HfMoCo4Zn2 (P4/mmm, tetragonal); DFT-r2SCAN; density: 10.20 g/cm³; energy above competing phases: 19 meV/atom; cohesive energy: 4.36 eV/atom; states at Fermi level: 0.35 per eV per atom